DFT results

## Ba2Sr4N3H3 in C2/m, no. 12, +1.5% isotropic strain within the (010) plane
PBEsol results
E_strained − E_unstrained: 2.173 meV per atom
mean biaxial stress (tension positive): 1.147 GPa

## TiAu2 in I4/mmm, no. 139, +1.5% isotropic strain within the (110) plane
MACE-MPA-0 (machine-learned potential) results
E_strained − E_unstrained: 8.657 meV per atom
mean biaxial stress (tension positive): 5.170 GPa

## SrCaY4O8 in F-43m, no. 216, -0.8% isotropic strain within the (001) plane
PBEsol results
E_strained − E_unstrained: 0.917 meV per atom
mean biaxial stress (tension positive): -1.088 GPa

## Nb5Mn4Ru in P4/mmm, no. 123, +1% isotropic strain within the (001) plane
r2SCAN results
E_strained − E_unstrained: 4.190 meV per atom
mean biaxial stress (tension positive): 4.680 GPa

## 4H-silver in P6_3/mmc, no. 194, -3% [0001] uniaxial strain, lateral dimensions fixed
SCC-DFTB (tight binding) results
remark: doubtful: the k-mesh, or the interpolation on it, may be too coarse
E_strained − E_unstrained: 8.406 meV per atom
stress along the uniaxial loading direction (positive for tension): -4.532 GPa

## 2H-indium arsenide, +3% [0001] uniaxial strain, lateral dimensions fixed
rMS-RPBEl results
E_strained − E_unstrained: 8.339 meV per atom
stress along the uniaxial loading direction (positive for tension): 2.970 GPa

## FeNi2B in Pnma, +1.5% biaxial strain in the (001) plane
SevenNet-0 (machine-learned potential) results
E_strained − E_unstrained: 2.990 meV per atom
mean biaxial stress (tension positive): 3.267 GPa

## hcp ruthenium in P6_3/mmc, no. 194, under uniaxial strain of -1.5% in the [11-20] direction
EAM (force field) results
E_strained − E_unstrained: 4.445 meV per atom
stress along the uniaxial loading direction (positive for tension): -6.832 GPa

## Sc5AlGaN7 in R3m, -1% biaxial strain in the (0001) plane
r2SCAN results
E_strained − E_unstrained: 3.841 meV per atom
mean biaxial stress (tension positive): -5.496 GPa

## Cu4Zr2Te5S in Cm, +3% biaxial strain in the (001) plane
r2SCAN results
E_strained − E_unstrained: 12.27 meV per atom
mean biaxial stress (tension positive): 2.656 GPa

## fergusonite lutetium niobate in C2/c, no. 15, under uniaxial strain of -1% in the [010] direction
MACE-MPA-0+D3(BJ) (machine-learned potential) results
E_strained − E_unstrained: 0.762 meV per atom
stress along the uniaxial loading direction (positive for tension): -2.079 GPa

## isoferroplatinum (FePt3), +1.6% isotropic strain within the (001) plane
MEAM (force field) results
remark: not the ground state
E_strained − E_unstrained: 4.673 meV per atom
mean biaxial stress (tension positive): 3.126 GPa

## MnAg3 in P4/mmm, no. 123, under +2.4% shear between [110] and [001]
PET-OMat-S (machine-learned potential) results
E_strained − E_unstrained: 1.314 meV per atom
tangential stress: 1.002 GPa

## ordered GeS0.5Te0.5 in R3m, no. 160, -1.5% isotropic strain within the (0001) plane
optB86b-vdW results
E_strained − E_unstrained: 3.451 meV per atom
mean biaxial stress (tension positive): -1.544 GPa

## Nb4Au in Fmmm, no. 69, +2.4% [001] uniaxial strain, lateral dimensions fixed
PET-OMAD-S (machine-learned potential) results
E_strained − E_unstrained: 6.772 meV per atom
stress along the uniaxial loading direction (positive for tension): 5.083 GPa

## Pb4Bi4Se5Te5 in Pm, +2.4% biaxial strain in the (001) plane, other dimensions held
r²SCAN+rVV10 results
E_strained − E_unstrained: 10.55 meV per atom
mean biaxial stress (tension positive): 2.129 GPa

## Mg2CdS2Te in Cmc2_1, no. 36, +3% isotropic strain within the (001) plane
PET-OMAD-S+D3(BJ) (machine-learned potential) results
E_strained − E_unstrained: 10.76 meV per atom
mean biaxial stress (tension positive): 2.116 GPa

## NbPd2 in Immm, no. 71, +2.4% isotropic strain within the (001) plane
PET-OMat-S (machine-learned potential) results
E_strained − E_unstrained: 17.99 meV per atom
mean biaxial stress (tension positive): 7.254 GPa

## RbYbSe2 in R-3m, -1% biaxial strain in the (0001) plane
r2SCAN results
remark: 4f levels left out
E_strained − E_unstrained: 1.695 meV per atom
mean biaxial stress (tension positive): -0.924 GPa

## Mg2Ge2Se3Te3 in Cm, +2% biaxial strain in the (001) plane
r²SCAN+rVV10 results
remark: doubtful: the cell's symmetry or starting geometry may have kept it from a lower structure
E_strained − E_unstrained: 3.938 meV per atom
mean biaxial stress (tension positive): -0.513 GPa

## Ni5Cu in P-6m2, +0.75% biaxial strain in the (0001) plane
SevenNet-l3i5 (machine-learned potential) results
E_strained − E_unstrained: 1.329 meV per atom
mean biaxial stress (tension positive): 2.560 GPa

## La2Mo2C3 in C2/m, no. 12, ε_biax = +3% in the (100) plane, all other strains zero
SevenNet-0 (machine-learned potential) results
E_strained − E_unstrained: 19.66 meV per atom
mean biaxial stress (tension positive): 5.788 GPa

## Mg2Ga2S5 in P-3m1, no. 164, +1% isotropic strain within the (0001) plane
rev-vdW-DF2 results
E_strained − E_unstrained: 1.611 meV per atom
mean biaxial stress (tension positive): 1.349 GPa

## Pb2YNbO6 in C2/m, no. 12, +2.4% isotropic strain within the (001) plane
LDA results
E_strained − E_unstrained: 9.597 meV per atom
mean biaxial stress (tension positive): 4.656 GPa